Simulation summary

[DFT-PBEsol] AgIrS2 (P-3m1): mean atomic volume = 16.9 Å^3/atom
[DFT (r2SCAN)] In5As2Sb3 (Imm2), (001) biaxial strain, ε = -3%: mean atomic volume = 31.5 Å^3/atom